Compound	System	Functional	Remark	Change in adsorption energy from the clean surface (positive if weaker) [eV]
BH2 adsorbed on Mo(110) precovered with 2.3 (Cp) per nm²	1.75 nm² cell	r²SCAN+rVV10//rev-vdW-DF2	the same calculation in rev-vdW-DF2 missed its lab check on clean surfaces; the clean surface's cell may differ in width	-0.12
Ru(Me-amd)2(CO)2 adsorbed on Ru(10-15) precovered with 1.8 Me-amd per nm²	1.69 nm² cell, Me-amd: N,N'-dimethylacetamidinate	rev-vdW-DF2	this method missed its lab check on clean surfaces; an adsorbed state may be short-lived; it binds differently on the clean surface	1.65
NH$_3$ adsorbed on the (211) face of rhodium already covered with 1.7 cyclopentadienyl ligands per square nanometer	1.78 nm² cell	rev-vdW-DF2	this method missed its lab check on clean surfaces; the search may have missed a lower arrangement of the layer; the clean surface's cell may differ in width	0.21